First-principles data

r2SCAN meta-GGA gives hexagonal LaRh [P63/mmc, #194] a ρ_calc of 6.72 g cm⁻³ and an E_coh per atom of 5.22 eV/atom. GGA-PBE gives orthorhombic W2FeCoP2 [Pmc21, #26] a computed VBM–CBM gap of 0.00 eV.